Computed values

[PET-OMat-S (machine-learned potential)] Ag₆SeO₆ (R3̄), +2% (112̄0) biaxial strain: atomic volume = 14.7 Å^3/atom
[HSE06] Ir₂Nb (P6/mmm): second-order elastic constant C13 = 142.9 GPa, second-order elastic constant C44 = 61.57 GPa, Poisson's ratio (Hill) = 0.374, v_L (polycrystal) = 4.926 km s⁻¹, transverse sound velocity v_t of the polycrystalline aggregate = 2.211 km s⁻¹, Debye characteristic temperature from elastic data = 298.6 K
[PBEsol] Lu₂Si₂S₇ (C2/m): atomic volume = 23.0 Å^3/atom
[PET-OMat-S+D3(BJ) (machine-learned potential)] Hg₆TeS₅ (P31m): second-order elastic constant C44 = 8.80 GPa, Poisson's ratio (Hill) = 0.394, v_L (polycrystal) = 2.983 km s⁻¹, transverse sound velocity v_t of the polycrystalline aggregate = 1.246 km s⁻¹, Debye characteristic temperature from elastic data = 139.2 K
[PET-MAD-S 1.6 (machine-learned potential)] ZrSc3N4 (Pm-3m): atomic volume = 11.5 Å^3/atom
[HSE06] BiSc₂Sb (P6̄m2): mean density of states in a window of roughly ±0.4 eV centred on E_F = 0.151 states/eV per atom
[r2SCAN] Zn₂CdMg₂O₅ (I4̄m2): atomic volume = 12.6 Å^3/atom
[WC] MnP-type palladium monogermanide: mean density of states in a window of roughly ±0.2 eV centred on E_F = 0.254 states/eV per atom
[PBEsol] PtNiCo₂La₂ (Pmma), Pmma-type order, 100% pairs of dissimilar atoms: computed band-gap energy = 0.00 eV
[r2SCAN] Zr3Ti3Ta2N2 (Fmmm): lattice parameter a = 8.178 Å, cell length b = 8.748 Å, lattice constant c = 9.087 Å, ρ = 8.248 g cm⁻³, average distance from each atom to its closest neighbor = 2.309 Å
[PBEsol] Ba₅Sb₂OSe (P4/mmm), at the lattice parameters of Ba₅Bi₂OSe: lowest photon energy hν with α ≥ 10 μm⁻¹ = 1.438 eV, R at 589 nm = 31.64 %, refractive index at 589 nm = 2.981, extinction coefficient k at 589 nm = 1.263, refractive index at 193 nm = 1.066, extinction coefficient k at 193 nm = 1.567
[LAK] Pb₂SnLa₆ (Amm2), at the lattice parameters of La₆GePb₂: mean density of states in a window of roughly ±0.2 eV centred on E_F = 0.855 states/eV per atom
[r2SCAN0] Ga₃CuAs₂Se₂ (P4̄m2): computed band-gap energy = 1.95 eV
[r2SCAN] CuIr₅ (P4/mmm), at the lattice parameters of Ni₅Cu: average distance from each atom to its closest neighbor = 2.425 Å, average distance from the Ir site to its 12 nearest neighbors = 2.485 Å
[PBEsol] V2MoCrN4 (P-6m2): bulk modulus = 364 GPa
[r2SCAN-L] AlNi₄La₂Si₃ (P4̄m2) (remark: doubtful: it includes the strain energy of another functional's geometry): heat of formation = -0.72 eV atom⁻¹